Simulation summary

1. Co1 Ge2 Pd1 Y1 (I-4m2): DFT-r2SCAN yttrium 4d density of states at the Fermi energy per eV per yttrium atom 0.52, cobalt 3d density of states at the Fermi energy per eV per cobalt atom 0.56, palladium 4d density of states at the Fermi energy per eV per palladium atom 0.17, germanium 4s density of states at the Fermi energy per eV per germanium atom 0.028, germanium 4p density of states at the Fermi energy per eV per germanium atom 0.21
2. Al2 Cu4 Mg1 V1 (P4/mmm): DFT-r2SCAN vanadium 3d density of states at the Fermi energy per eV per vanadium atom 1.10, copper 3d density of states at the Fermi energy per eV per copper atom 0.068, aluminum 3p density of states at the Fermi energy per eV per aluminum atom 0.23
3. As1 P1 Pt2 Rb4 (Amm2): r2SCAN+rVV10 platinum 5d density of states at the Fermi energy per eV per platinum atom 0.28, arsenic 4s density of states at the Fermi energy per eV per arsenic atom 0.001, arsenic 4p density of states at the Fermi energy per eV per arsenic atom 0.43, phosphorus 3p density of states at the Fermi energy per eV per phosphorus atom 0.30
4. Y8P3NS4 (R-3m): DFT-r2SCAN yttrium 4d density of states at the Fermi energy per eV per yttrium atom 0.45, phosphorus 3p density of states at the Fermi energy per eV per phosphorus atom 0.065, nitrogen 2p density of states at the Fermi energy per eV per nitrogen atom 0.049, sulfur 3p density of states at the Fermi energy per eV per sulfur atom 0.063
5. Mg1 Pt4 Ti3 (Pmma): DFT-r2SCAN titanium 3d density of states at the Fermi energy per eV per titanium atom 0.94, platinum 5d density of states at the Fermi energy per eV per platinum atom 0.19
6. As3 Ge1 La6 P2 (C2/m): r2SCAN+rVV10 lanthanum 5d density of states at the Fermi energy per eV per lanthanum atom 0.28, lanthanum 4f density of states at the Fermi energy per eV per lanthanum atom 0.074, germanium 4s density of states at the Fermi energy per eV per germanium atom 0.002, germanium 4p density of states at the Fermi energy per eV per germanium atom 2.04, arsenic 4s density of states at the Fermi energy per eV per arsenic atom 0.003, arsenic 4p density of states at the Fermi energy per eV per arsenic atom 0.32
7. Cr1 Mn1 Sc1 (I212121): DFT-r2SCAN scandium 3d density of states at the Fermi energy per eV per scandium atom 0.57, chromium 3d density of states at the Fermi energy per eV per chromium atom 0.22, manganese 3d density of states at the Fermi energy per eV per manganese atom 0.23
8. Y3In3Al2 (Cmcm): DFT-r2SCAN yttrium 4d density of states at the Fermi energy per eV per yttrium atom 1.19, indium 5s density of states at the Fermi energy per eV per indium atom 0.032, indium 5p density of states at the Fermi energy per eV per indium atom 0.31, aluminum 3p density of states at the Fermi energy per eV per aluminum atom 0.25